We ran DFT-r2SCAN on LaCu2Al10 (Fmmm, orthorhombic) and found that its shear modulus is 43 GPa and its Young's modulus is 112 GPa. We ran DFT-r2SCAN on MgMn8Al5S (I4/mmm, tetragonal) and found that its shear modulus is 59 GPa and its Young's modulus is 144 GPa. We ran r²SCAN+U+rVV10 on CsKMo3O10 (Pnma, orthorhombic) and found that its shear modulus is 23 GPa and its Young's modulus is 55 GPa. We ran r²SCAN+U+rVV10 on Ti5Sn2O12 (P21/m, monoclinic) and found that its shear modulus is 15 GPa and its Young's modulus is 38 GPa. We ran DFT-r2SCAN on ZrSn3O8 (P2/m, monoclinic) and found that its shear modulus is 98 GPa and its Young's modulus is 254 GPa. We ran DFT-r2SCAN on Zr3NbO (Pm-3m, cubic) and found that its shear modulus is 63 GPa and its Young's modulus is 166 GPa. When TaCu3Po4 (P-43m, cubic) is calculated with r²SCAN+rVV10, the shear modulus is 21 GPa and the Young's modulus is 53 GPa. We ran r²SCAN+rVV10 on IrPdSn2 (P-3m1, trigonal) and found that its shear modulus is 46 GPa and its Young's modulus is 126 GPa. When CsMo(SO4)2 (P-3, trigonal) is calculated with r²SCAN+U, the shear modulus is 19 GPa and the Young's modulus is 46 GPa. When TaWReC2N (Amm2, orthorhombic) is calculated with DFT-r2SCAN, the shear modulus is 272 GPa and the Young's modulus is 665 GPa. When RbVF4 (P-62m, hexagonal) is calculated with r²SCAN+U, the shear modulus is 18 GPa and the Young's modulus is 46 GPa. When EuHgSn2P2 (P-3m1) is calculated with r²SCAN+rVV10, the shear modulus is 21 GPa and the Young's modulus is 53 GPa. We ran DFT-r2SCAN on Y8Rh3Pd21 (Fm-3m) and found that its shear modulus is 58 GPa and its Young's modulus is 154 GPa. When La2Mo6S9 (P-1) is calculated with DFT-r2SCAN, the shear modulus is 31 GPa and the Young's modulus is 82 GPa. When CuAlSiSe4 (I-4, tetragonal) is calculated with DFT-r2SCAN, the shear modulus is 27 GPa and the Young's modulus is 67 GPa. When BaLa12Sn2TcO24 (R-3, rhombohedral) is calculated with DFT-r2SCAN, the shear modulus is 35 GPa and the Young's modulus is 95 GPa. We ran DFT-r2SCAN on Zr3InC (Pm-3m, cubic) and found that its shear modulus is 81 GPa and its Young's modulus is 203 GPa. When ZnIn2SiAs4 (I-4) is calculated with DFT-r2SCAN, the shear modulus is 37 GPa and the Young's modulus is 93 GPa. We ran r²SCAN+rVV10 on La4Os2Si2SbO2Br (P4/nmm, tetragonal) and found that its shear modulus is 40 GPa and its Young's modulus is 102 GPa. When ordered Mg0.25Hg0.25Zn0.5Se (I-42m, tetragonal) is calculated with r²SCAN+rVV10, the shear modulus is 21 GPa and the Young's modulus is 55 GPa. When SrIrO4 (C2/c, monoclinic) is calculated with DFT-r2SCAN, the shear modulus is 30 GPa and the Young's modulus is 78 GPa. When scheelite-type holmium vanadate is calculated with DFT-r2SCAN, the shear modulus is 67 GPa and the Young's modulus is 178 GPa. When MnSnTe2 (R-3m) is calculated with r²SCAN+rVV10, the shear modulus is 27 GPa and the Young's modulus is 68 GPa. We ran DFT-r2SCAN on Co2Zr9S6 (P-62m, hexagonal) and found that its shear modulus is 48 GPa and its Young's modulus is 120 GPa.